First-principles data

formula, space group, case, theory, volume [Å³ per atom]
Sr3Sn3Bi4, #11, without spin polarization, r²SCAN, 36.4
Sc3AsSe6, #193, -, r2SCAN+rVV10, 24.6